α-cristobalite SiO2(101) with 4.9 single silanols per nm², C atom (in C6H16HfN2O; bonded to 3 H and C; one of 2 alike) of the adsorbed product of the step O-Hf(NEtMe)3* + O → O-HfO(NEtMe)2* + NEtMe (earlier: Hf(NEtMe)4 binds at O-H and loses NEtMe as HNEtMe), coverage 0.61 per nm²
functional: r²SCAN ΔSCF on r²SCAN+rVV10 geometries
remark: not checked against measurements; the product may have lower forms
C 1s BE shift referenced to C attached to 3 H and one C in TEMAHf vapor: 0.17 eV
carbon 1s initial-state core-level shift relative to C bonded to 3 H and C in gaseous Hf(NEtMe)4: 1.04 eV
final-state (screening) contribution to the C 1s core-level shift relative to C bonded to 3 H and C in gaseous Hf(NEtMe)4: -0.87 eV

bare amorphous HfO2, C atom (in C3H9Si; bonded to 3 H and Si; C-Si 1.90 Å) of reacted SiMe3Cl (split into C3H9Si (on O) and Cl (on Hf)), coverage 0.84 per nm²
functional: r²SCAN ΔSCF on r²SCAN+rVV10 geometries
remark: not checked against measurements; one small patch, and a learned potential made the glass; other products may be lower
C 1s BE shift referenced to C attached to 3 H and one Si in chlorotrimethylsilane vapor: -0.59 eV
ground-state (initial-state) contribution to the C 1s binding-energy shift relative to C bonded to 3 H and Si in gaseous SiMe3Cl: 0.82 eV
ΔEFS(C 1s) relative to C bonded to 3 H and Si in gaseous SiMe3Cl: -1.41 eV

β-Si₃N₄(0001) slab terminated by 6.0 NH₂ and 6.0 NH per square nanometer of surface, C atom (in a molecule with no bond to the surface; bonded to 2 H, N and C; one of 4 alike) of intact adsorbed Zr(NEtMe)4, θ = 0.67 nm⁻²
functional: r²SCAN ΔSCF on r²SCAN+rVV10 geometries
remark: not checked against measurements
core-level C 1s binding-energy shift relative to C bonded to 2 H, N and C in gaseous Zr(NEtMe)4: -0.59 eV
initial-state part of the C 1s shift (relative to C bonded to 2 H, N and C in gaseous Zr(NEtMe)4): 0.20 eV
final-state (screening) part of the C 1s shift (relative to C bonded to 2 H, N and C in gaseous Zr(NEtMe)4): -0.79 eV